DFT results

With r²SCAN, we obtain for Li2In3 [C2/m] a density ρ of 5.58 g/cc, a cohesion energy of 2.34 eV per atom and a DOS at E$_{F}$ of 0.306 per eV per atom. With r²SCAN, we obtain for Pd5InGe [I4mm] a magnetic moment of 0.00 μ_B/atom.